Calculated properties

Compound	System	Method	Remark	ω(O-H), harmonic stretch [cm-1]	d_O-H [Å]	Bader net charge on hydrogen [e]
hydrogen interstitial (H_i) in a-Ga-Sn-Zn-O with Ga:Sn:Zn = 1:2:4	charge state -1, hydroxyl group, O–Zn bonds 1.96 and 2.32 Å, O–Sn bond 2.20 Å, nearest H···O contact 2.19 Å	r²SCAN	a learned potential made the glass; this method's wavenumbers just missed their lab check	3523	0.978	0.60
H interstitial in an amorphous In-Sn mixed oxide (In:Sn = 1:1 by moles of metal)	charge +1, hydroxyl O bonded to Sn at 2.08 and 2.29 Å and In at 2.40 Å, next O at 1.47 Å from H	r²SCAN	a learned potential made the glass; this method's wavenumbers just missed their lab check	2707	1.013	0.64
H interstitial in an amorphous In-W mixed oxide (In:W = 5:1 by moles of metal)	+1 charge state, OH with O bonded to In×2 (2.13/2.33 Å), d(H···O) = 2.52 Å to the next O	r²SCAN	a learned potential made the glass; this method's wavenumbers just missed their lab check	3732	0.968	0.57
hydrogen interstitial (H_i) in a-In-W-Zn-O with In:W:Zn = 3:1:2	+1 charge, hydroxyl H on an O linked to In at 2.12, 2.21, 2.33 Å, next O at 1.69 Å from H	r²SCAN	a learned potential made the glass; this method's wavenumbers just missed their lab check	3057	0.998	0.62